Computed values

| Compound | Symmetry | Case | Theory | Remark | Result |
|---|---|---|---|---|---|
| clean Si₀.₇₅Ge₀.₂₅(001) (2 × 1) | - | band of the Si-H stretch of SiH bonded to three Si (one mode per cell) at the reacting site after the step PH3(g) → PH2* + H* (at the two atoms of one dimer (bare Si and bare Si)), A_cell = 2.4 nm² | DFT-PBEsol | not checked against measurements; the product may have lower forms | infrared intensity I⊥ (per cell, field perpendicular to the surface plane) 9.2 km/mol |
| amorphous In-Ga-Zn oxide (In:Ga:Zn = 1:1:4) | - | O atom (bonded to 1 In, 1 Ga and 2 Zn; 3.47 Å from the defect) at an O vacancy with one H 4.2 Å away (charge -1; as H on metal; the missing O was bonded to 4 Zn; the metals nearest to the vacant site are Zn at 1.5 Å, Zn at 1.7 Å, In at 2.1 Å, Zn at 2.7 Å and Zn at 3.3 Å) | DFT-r2SCAN | not checked against measurements; a learned potential made the glass; it may ionize in a larger cell; metals trap two of the electrons, and in HSE06 such forms are almost never as stable as charge +1; without the cell's charged background, about 0.2 eV higher per unit of positive charge; with the core hole its sign may differ | ΔEB(O 1s, initial state) with respect to the pristine-film O average 0.05 eV; initial-state O 1s core-level shift (CLS) from the same atom's binding energy in the pristine structure -0.06 eV |
| reaction Co(tmeda)Cl2* → Co(CH3N(CH2)CH2CH2N(CH3)CH3)Cl2* + H* on Si-terminated CoSi2(111) precovered with 6.1 Co per nm² | - | 1.49 nm² cell, tmeda: tetramethylethylenediamine | harmonic transition-state theory on RPBE//rev-vdW-DF2 | the barrier may be too high, as the path starts above the reactants' lowest state; may be too fast, as any rise to the separated fragments isn't counted | log10 of the reaction probability per incident gas molecule at 300 °C -16.2 |
| amorphous In-Zn oxide (In:Zn = 2:1) | - | In atom (neighbours O at 2.03, 2.10 and 2.14 Å; H at 1.74 Å; nearest metal Zn at 3.25 Å; 1.74 Å from the defect) at an O vacancy holding one H (charge -1; as H on metal; the missing O was bonded to 3 In; nearest metals In at 1.8 Å, In at 2.1 Å, In at 2.7 Å, In at 3.5 Å and In at 3.6 Å) | HSE06 on r2SCAN geometries | such values missed their lab check, which had only other elements; a learned potential made the glass; it may ionize in a larger cell; metals trap two of the electrons, and in HSE06 such forms are almost never as stable as charge +1 | nuclear quadrupole interaction constant C_Q(¹¹⁵In) -352 MHz; quadrupole asymmetry parameter η 0.26 |
| Ag-for-Al substitution at the Σ5 (310)[001] STGB of θ-CuAl₂ | - | Al substitutional site, 2.2 Å off the boundary plane, 1 solute/0.91 nm² | DFT-r2SCAN | not checked against measurements | solute binding energy relative to a substitutional site in bulk CuAl₂, negative if bound -0.12 eV |
| HCOOH* → CHOH* + O* on Ru(0001) with 2.9 trimethylenemethane units per nm² preadsorbed | - | 1.02 nm² cell, tmm: trimethylenemethane | r2SCAN+rVV10//rev-vdW-DF2 | not checked against measurements; an adsorbed state may be short-lived | reaction energy for separately adsorbed reactants and products -0.16 eV |
| N adlayer on the mixed Al/Ru-terminated RuAl(110) surface | - | lateral cell area: 1.01 nm² | rev-vdW-DF2 | not checked against measurements; the surface itself rearranges; may be far too high, as forms that rebuild the surface were set aside | E_f per adsorbate at 14.8 nm⁻² (average, referenced to N₂(g)) -0.12 eV; E_f per adsorbate at 15.8 nm⁻² (average, referenced to N₂(g)) 0.73 eV |
| reaction HfF4(g) + 1/2 H2(g) + NH3(g) → HfN(s) + 4 HF(g) | - | - | optB88-vdW//rev-vdW-DF2 | this method missed its lab check, putting depositions too far uphill | reaction energy from total electronic energies 3.75 eV; reaction Gibbs energy at 200 °C with all gaseous species at partial pressures of 1 bar 2.91 eV; reaction Gibbs energy at 300 °C with all gaseous species at partial pressures of 1 bar 2.74 eV; reaction Gibbs energy at 400 °C with all gaseous species at partial pressures of 1 bar 2.57 eV |
| solid Sn(C16H36N3O)2 (C16H36N3O has SMILES CC(C)(C)NCC([O-])(CNC(C)(C)C)CNC(C)(C)C) | - | molecular crystal, SG P21/c, 4 f.u./primitive cell | rev-vdW-DF2 | - | average length of the Sn–O bonds 2.111 angstrom; average length of the Sn–N bonds 2.473 angstrom; shortest intermolecular carbon–hydrogen contact distance 2.75 angstrom; shortest H···H contact between neighboring molecules 2.29 angstrom; shortest C···C contact between neighboring molecules 3.51 angstrom; shortest intermolecular tin–carbon contact distance 4.40 angstrom |
| Si-doped tetragonal Hf₀.₂₅Zr₀.₇₅O₂ (P42/nmc) with 6.25% of the cation sites substituted | - | no applied stress, one SQS realization with cell contents Zr₂₃Hf₇Si₂O₆₄ | HSE06 on r2SCAN+rVV10 geometries | the same calculation in r2SCAN+rVV10 missed its lab check; a more distorted form of the stress-free polar phase is lower | relative energy with respect to the ferroelectric Pca2_1 phase -31.4 meV per formula unit |
| alpha-GaN | - | N–P defect pair (Nᵢ–P(N)), charge 0, Cs symmetry, local vibrational mode: the 2nd highest of 4 | PBEsol at r2SCAN's lattice | - | harmonic vibrational wavenumber 774 1/cm |
| Hf1 O4 Zr1 | Pc | O–W defect pair (Oᵢ–W(Hf)), polar orthorhombic phase, Hf and Zr in alternate (001) planes, charge -2, spin 1, about C1 symmetry, nucleus: O with 1 W at 2.01 Å, 1 Zr at 2.11 Å and 1 Hf at 2.15 Å, 2.01 Å from the atom with the most spin | DFT-HSE06 | - | isotropic part of the ¹⁷O hyperfine tensor 2.01 MHz; axial component of the ¹⁷O hyperfine tensor, (A∥ − A_iso)/2 -2.19 MHz; quadrupolar coupling constant χ of oxygen-17 3.11 MHz; η 0.65; local spin population from Voronoi analysis 0.068 electrons; s-projected spin magnetization within the atom's PAW sphere -0.001 electrons |
| Y on Hf's site in a stack of monoclinic HfO₂(010) between TiN(001) electrodes with 3.7 more O per nm² | - | distance 2.8 Å to the electrode's outermost atomic plane, interface 1, bonds to 6 O, 9.4×10¹³ cm⁻² | DFT-PBEsol | one site in one model; not checked against measurements | ΔHf at the metal electrode's Fermi level, hcp Y and hcp Hf references -0.32 eV |
| amorphous phase of In-Ga-Zn-O with 2:1:3 cation stoichiometry | - | In atom (with a share of the trapped electrons; neighbours O at 2.08, 2.12 and 2.31 Å; nearest metal Zn at 2.61 Å; 1.79 Å from the defect) at an O vacancy holding one H (charge -1; as H on metal; the missing O was bonded to 2 In and 2 Zn; nearest metals Zn at 1.7 Å, In at 1.8 Å, Zn at 2.0 Å, In at 2.4 Å and In at 3.5 Å) | HSE06 ΔSCF on r2SCAN geometries | not checked against measurements; a learned potential made the glass; it may ionize in a larger cell; metals trap two of the electrons, and in HSE06 such forms are almost never as stable as charge +1; without the cell's charged background, about 0.2 eV higher per unit of positive charge | core-electron binding energy shift ΔCEBE of In 3d from the In mean in the defect-free film -0.73 eV |
| ZB GaAs | - | Zn–O defect pair (Zn(Ga)–O(As)), charge 0, atom: O with 3 Ga at 2.02 Å, part of the defect | r2SCAN ΔSCF | such values missed their lab check; one k-point can split like atoms by about 0.3 eV | ΔEB(O 1s) relative to O_As (q = +1) -0.18 eV; initial-state term of ΔEB(O 1s) (reference: O on the As site, defect charge +1) -0.21 eV; core-hole screening contribution to the O 1s binding-energy shift with respect to substitutional O_As with charge +1 0.03 eV |
| AlAs:Si (F-43m, N_Si = 6.8×10²⁰ cm⁻³, 3.12% of As sites) | - | neutral dopants arranged periodically, fixed undoped r2SCAN cell, without spin-orbit interaction | DFT-r2SCAN | not checked against measurements | ratio of free-hole concentration to dopant concentration 1 |
| HfSiO4 | I41/amd | Cu on Hf's site, charge -2, spin 1/2, about C2v symmetry, nucleus: Cu with 4 O at 2.06 to 2.11 Å, part of the defect and with the most spin | PBEsol on HSE06 geometries | not checked against measurements | ⁶³Cu quadrupole coupling constant CQ 110 MHz |
| amorphous phase of In-Ga-Zn-O with 10:1:1 cation stoichiometry | - | In atom (bonded to 4 O; to 5 O without the defect; 2.51 Å from the defect) at an O vacancy holding two H (charge +2; as one H on metal and a hydroxyl; the missing O was bonded to 3 In and 1 Ga; nearest metals Ga at 1.8 Å, In at 2.2 Å, In at 2.5 Å, In at 2.8 Å and In at 3.6 Å) | HSE06 on r2SCAN geometries | such values missed their lab check, which had only other elements; a learned potential made the glass; includes a lasting rearrangement of the glass | nuclear quadrupole interaction constant C_Q(¹¹⁵In) 265 MHz |
| zb-ZnS(110) with one H₂S per outermost Zn, 1/3 dissociated into SH + H | - | surface S atom (bonded to H and Zn, and to Hf of the adsorbate; accepting an H bond from S, donating an H bond to S; level with the adsorbate-free surface's top heavy atom) beside reacted HfCl4 (turned into Cl4H2HfS (with H2S from the slab, on S and Zn)), adsorbate coverage of 0.82 per nm² | PBEsol ΔSCF on r2SCAN+rVV10 geometries | its lab check passed, but had no case like this; the surface is metastable, as it has a lower form; other products may be lower | S 2p3/2 core-level binding energy (CLBE, from the surface's pre-adsorption vacuum level, aligned to one measured peak) 167.12 eV; ΔEB(S 2p3/2) relative to the substrate line 0.64 eV |
| Si-H bond oxidation by H₂O₂ together with HCl in water, with the Si(SiH₃)(OH)₂-H cluster representing silicon | - | multi-step oxidation pathway, 3 extra explicit waters, 1 mol L⁻¹ pre-associated etchant | LC-ωPBE-D3(BJ)/SMD//B3LYP-D4 | this method missed its lab check | G(reactant complex) − G(separated reactants) at 25 °C 10.4 kJ/mol; free energy of TS1 with respect to the isolated reactants at 25 °C (Si–O formation with 2 H transfers) 59.8 kJ/mol; Gibbs free energy of the intermediate (adduct) relative to the separated reactants at 25 °C 45.8 kJ/mol; relative Gibbs free energy of transition state 2 vs. separated reactants, H–O bond forming, Si–H and O–O bonds breaking and 2 H transfers, at 25 °C 120.8 kJ/mol; G_rel of the product complex (25 °C, reference: infinitely separated reactants) -449.2 kJ/mol |
| cubic Sc₂O₃ | Ia3̄ | substitutional Mn on the Sc site, at the 8a Wyckoff position with 6 O nearest neighbours, average distance 2.12 Å | DFT-r2SCAN | - | d_min(Mn–O), q = 0 1.98 angstrom; off-center displacement of Mn (charge state 0) 0.00 angstrom |
| Si(110) surface with all other surface sites capped by H | - | reaction F* + H* → HF(g) (recombinative desorption) at two top atoms that face each other across a trough (Si-F and Ge-H), lateral cell area of 1.25 nm² | transition-state theory on rev-vdW-DF2//r2SCAN+rVV10 | r2SCAN+rVV10 missed its lab check on barriers; the products lie above the transition state; the saddle may be that of another motion | log10(k/s⁻¹) at 400 °C -5.5; log10(k/s⁻¹) at 600 °C -1.1; log10(k/s⁻¹) at 800 °C 1.7; log10(k/s⁻¹) at 1000 °C 3.6 |
| Hf1 Os1 P1 | P6̄2m | - | DFT-PBEsol | not checked against measurements; the lattice has imaginary phonons at 295 K in one or more functionals | resistivity–mean free path product for transport along a, constant-λ approximation 32.5 ×10⁻¹⁶ Ω m²; (ρ₀λ)_c, constant mean free path 7.49 ×10⁻¹⁶ Ω m²; direction-averaged ρ₀λ product (constant mean free path approximation) 15.4 ×10⁻¹⁶ Ω m² |
| gaseous GeH3(hmds)⁻ | - | doublet, anion of: (bis(trimethylsilyl)amino)germane | ωB97X-D3(BJ) | the ion is at best metastable | shortest centre–ligand Ge–H bond distance 1.563 angstrom; maximum Ge–H distance (central atom to ligand) 1.658 angstrom; R_Ge–N 2.221 angstrom; smallest hydrogen–germanium–hydrogen angle 98 deg; largest H–Ge–H bond angle 104 deg; smallest ∠(H–Ge–N) 94 deg |
| gas-phase abstraction Ta((CH3)3CN)(N(CH3)2)3 + CH3 → Ta(CH3C(CH2)(CH3)N)(N(CH3)2)3 + CH4 | - | - | PW6B95-D3(BJ)//ωB97X-D3(BJ) | the same calculation in ωB97M-V missed its lab check on activation energies | activation enthalpy at 298 K relative to the separated reactants on the doublet surface 44.3 kJ/mol |
| zinc-blende ZnSe | F-43m | Al on Zn's site next to Li on Zn's site, charge 0, Cs symmetry, local vibrational mode: the highest of 6, mainly a stretch of Se-Li | HSE06 at r2SCAN's lattice | - | harmonic vibrational frequency (64-site supercell, single k-point) 426 1/cm |
| gas-phase conversion of WH₃Br₂ to WH₄Br via protonolysis by H₂ with release of HBr | - | - | collision-limit rate theory on PBE0-D3(BJ)//ωB97X-D3(BJ) | the same calculation in ωB97M-V missed its lab check on rates; no saddle was found, and the real rate may be far lower; strong spin-orbit coupling is left out | log10 of an upper limit on the rate constant (cm³ molecule⁻¹ s⁻¹) at 100 °C in the high-pressure limit -28.5; log10 of an upper limit on the rate constant (cm³ molecule⁻¹ s⁻¹) at 200 °C in the high-pressure limit -24.1; log10 of an upper limit on the rate constant (cm³ molecule⁻¹ s⁻¹) at 300 °C in the high-pressure limit -21.2; log10 of an upper limit on the rate constant (cm³ molecule⁻¹ s⁻¹) at 400 °C in the high-pressure limit -19.2 |
| clean Ir(111) | - | band of the in-plane vibration of H bonded to three Ir (the higher in wavenumber of 2 such; one mode per cell) at the reacting site before the step NMe2* + H* → HNMe2 (earlier: HNMe2 dissociates at a bond to H), A_cell = 1.0 nm² | DFT-PBEsol | not checked against measurements | infrared intensity I⊥ (per cell, field perpendicular to the surface plane) 0.3 km/mol |
| the second transition state in the aqueous oxidation of the Si-Si bond of SiF-Si at a corner of a ten-atom cage cut from silicon and capped with H, as on a (111) face (a cluster model of silicon) by peracetic acid with HF | - | 3 further explicit waters, etchant at 1 mol/L, its parts already together, multistep oxidation; at this point: Si-O forms, Si-Si breaks, O-O breaks and 2 H transfers | ωB97M-V/SMD//B3LYP-D4 | - | Wiberg bond order between the central Si and the leaving Si 0.78; intrinsic atomic orbital (IAO) charge on the Si center 0.78 e; q_IAO(leaving Si) 0.16 e |
| wurtzite AlN | P6₃mc | O–C defect pair (O(N)–C(N)), charge +1, spin 1/2, about C1 symmetry, nucleus: O with 4 Al at 1.93 to 1.96 Å, part of the defect, 3.13 Å from the atom with the most spin | r2SCAN on HSE06 geometries | - | local spin population from Voronoi analysis -0.002 electrons |
| slab model of the antipolar orthorhombic Pbca ZrO₂ (211) surface (free-standing, 5 cation layers) | - | clean surfaces, biaxial strain ε = -3%, indices of the 10.1 × 5.3 × 5.1 Å bulk cell | r2SCAN on r2SCAN+rVV10 geometries | not checked against measurements | surface energy (mean of both faces, relative to the equally strained crystal) 1.05 J m⁻²; total energy minus that of the strain-free bulk P21/c structure 415.7 meV per cation; energy of the corresponding bulk at the same strain with respect to unstrained monoclinic (P21/c) bulk 134.2 meV per cation; abs. face-to-face vacuum-level offset 0.00 eV |
| Ta | Im3̄m | kink in a step parallel to the [11̄1] direction on the (110) facet, 7-fold coordinated Ta site (neighbors within 3.41 Å) on vicinal (13 11 4̄) with 9.6 Å wide terraces and a kink–kink distance of 9.5 Å, no reconstruction | DFT-PBEsol | - | outward displacement from the bulk position normal to the vicinal surface -0.29 angstrom; mean bond-length relaxation (d − d_bulk)/d_bulk -4.8 %; centroid of the occupied d-projected DOS with respect to EF -1.49 eV |